{"compound": "Mg3Pd2AuH3", "space_group": "Pmmm", "method": "PBE", "calculated electronic band gap [eV]": 0.00}
{"compound": "trilithium arsenide", "space_group": "#194", "method": "HSE06", "calculated lowest direct bandgap [eV]": 2.55, "mass density [g/cm³]": 2.52, "formation energy ΔEcp relative to the most competing phases [meV/atom]": -123, "observed": "density 2.42 g/cm³ (hexagonal, calculated density)"}